Computed values

Calculations on CH₃_ad on the CoSi(100) facet terminated by both Co and Si in the presence of 20.5 preadsorbed cobalt atoms per nm² (1.17 nm² cell) with rev-vdW-DF2 yield a nearest-neighbour C_ads–Co_surf distance of 2.02 angstrom and a longest intra-adsorbate C-H bond length of 1.13 angstrom.